DFT results

| compound | case | theory | remark | QB(Ba) [e] | total magnetic moment [μ_B] |
|---|---|---|---|---|---|
| an extra Ba atom in organosilicate glass (SiCOH) with two methyl groups to three Si | charge 0, mean over cells' lowest sites | r2SCAN | the glass is a bond-switching model | 1.65 | 0 |